Calculations on EuBO3 (P212121) (U: 5, valence: 3) with r2SCAN+U, with Eu³⁺ and U = 5 eV yield a position of the highest filled 4f level by r2SCAN+U of -3.7 eV and a position of the lowest empty 4f level by r2SCAN+U of 2.0 eV.

With r2SCAN+U, with Eu³⁺ and U = 5 eV, we obtain for Eu2Si2O7 (C2/m) (U: 5, valence: 3) a position of the highest filled 4f level by r2SCAN+U of -3.4 eV and a position of the lowest empty 4f level by r2SCAN+U of 2.3 eV.

With r2SCAN+U, with Eu³⁺ and U = 5 eV, we obtain for RbEuAs2O7 (R3m) (U: 5, valence: 3) a position of the highest filled 4f level by r2SCAN+U of -3.3 eV and a position of the lowest empty 4f level by r2SCAN+U of 2.5 eV.

Calculations on trigonal Eu2O2S (P-3m1) (U: 5, valence: 3) with r2SCAN+U, with Eu³⁺ and U = 5 eV yield a position of the highest filled 4f level by r2SCAN+U of -4.6 eV and a position of the lowest empty 4f level by r2SCAN+U of 1.2 eV.

Calculations on Na2Eu2ZnO5 (P3m1) (U: 5, valence: 3) with r2SCAN+U, with Eu³⁺ and U = 5 eV yield a position of the highest filled 4f level by r2SCAN+U of -3.4 eV and a position of the lowest empty 4f level by r2SCAN+U of 2.4 eV.

With r2SCAN+U, with Pr³⁺ and U = 5 eV, we obtain for NaPrTiO4 (Pmc21) (U: 5, valence: 3) a position of the highest filled 4f level by r2SCAN+U of -1.1 eV and a position of the lowest empty 4f level by r2SCAN+U of 4.7 eV.